Fe2PtPdNi4 in Pmmm | EAM (force field) (remark: without LO-TO splitting) | highest zone-center phonon frequency: 276 cm-1
strontium aluminum niobate in P4/mmm, -1% biaxial strain in the (100) plane | rSCAN | volume: 12.0 Å³/atom
YNiB2C2 in I4/mmm | DFT (PBE) | volume: 9.6 Å³/atom
LuCu4Al8 in I4/mmm | DFT (PBE) | volume: 15.2 Å³/atom